DFT results

BaSrCaBr₆ (P3̄1c, No. 163) / r2SCAN+rVV10 / mean Bader charge (Ba) 1.60 e / mean Bader charge (Sr) 1.59 e / mean Bader charge (Ca) 1.57 e / mean Bader charge (Br) -0.79 e